## removal of one chlorine atom from an isolated GeH3Cl molecule to leave GeH3
CCSD(T)//ωB97X-D3(BJ) results
remark: not checked against measurements
bond dissociation energy at 0 K: 4.08 eV

## gas-phase dissociation SnMe3(OPh) → SnMe2(OPh) + CH3
ωB97M-V//ωB97X-D3(BJ) results
remark: not checked against measurements
bond dissociation energy at 0 K: 2.95 eV

## gas-phase dissociation IrMe(CO)2 → IrMe(CO) + CO
B2GP-PLYP-D3(BJ)//ωB97X-D3(BJ) results
remark: not checked against measurements
bond dissociation energy at 0 K: 2.06 eV

## gas-phase dissociation InEt2Cl → InEtCl + C2H5
PBE0-D3(BJ)//ωB97X-D3(BJ) results
remark: not checked against measurements
bond dissociation energy at 0 K: 2.24 eV

## gas-phase dissociation Rh(allyl)3 → Rh(allyl)2 + allyl
ωB97M-V//ωB97X-D3(BJ) results
remark: not checked against measurements
bond dissociation energy at 0 K: 2.03 eV

## gas-phase dissociation CoCl2(PMe3) → CoCl2 + PMe3
PBE0-D3(BJ)//ωB97X-D3(BJ) results
remark: not checked against measurements
bond dissociation energy at 0 K: 1.44 eV

## the gas-phase dissociation CoOBr2 → CoBr2 + O
CCSD(T)//ωB97X-D3(BJ) results
remark: not checked against measurements; some of this molecule's thresholds have a large triples correction
bond dissociation energy at 0 K: 2.10 eV

## gas-phase dissociation MoCpF2 → MoCpF + F
ωB97M-V//ωB97X-D3(BJ) results
remark: not checked against measurements; a ground state's spin is unsure
bond dissociation energy at 0 K: 4.81 eV

## removal of one chlorine atom from an isolated TaOCl molecule to leave TaO
r2SCAN-D4//ωB97X-D3(BJ) results
remark: not checked against measurements; a ground state's spin is unsure; lacks the spin-orbit correction
bond dissociation energy at 0 K: 4.80 eV

## NbCl → Nb + Cl (gas phase)
PBE0-D3(BJ)//ωB97X-D3(BJ) results
remark: not checked against measurements
bond dissociation energy at 0 K: 4.46 eV

## removal of one fluorine atom from an isolated InF2(NH2) molecule to leave InF(NH2)
CCSD(T)//ωB97X-D3(BJ) results
remark: not checked against measurements
bond dissociation energy at 0 K: 4.69 eV

## the gas-phase dissociation Si(nPr) → Si + nPr
ωB97M-V//ωB97X-D3(BJ) results
remark: not checked against measurements
bond dissociation energy at 0 K: 2.86 eV